monoclinic dibarium silicate (Ba₂SiO₄) [P2₁/m, #11], (010) surface, 5.7 Å slab by HSE -> ionization potential (IP) 5.36 eV
trigonal Pb₆STe₅(10-10) surface [P-3m1, #164], 7.8 Å slab by HSE -> ionization potential (IP) 5.03 eV
trigonal Mg₂HgZnTe₄(11-20) surface [P3m1, #156], 11.2 Å slab by AM05 -> ionization potential (IP) 5.22 eV
In₂HfO₅, slab cut parallel to the (001) plane, about 11 Å thick, orientation given in the ordered crystal's axes, with gallium in place of the outermost indium by r²SCAN -> ionization potential (IP) 7.12 eV
M-type gadolinium orthotantalate(110) surface [C2/c, #15], 9.6 Å slab by GGA-PBEsol -> ionization potential (IP) 5.26 eV
triclinic BaI₄(100) surface [P-1, #2], 11.5 Å slab by GGA-PBEsol -> ionization potential (IP) 5.88 eV
Mg2HgZn2Te5 [Imm2], (100) surface, 4.4 Å film by GGA-PBEsol -> ionization potential (IP) 5.47 eV
tetragonal CaGa₂SiN₄(100) surface [I-42m, #121], 4.9 Å slab by HISS+SOC -> ionization potential (IP) 5.92 eV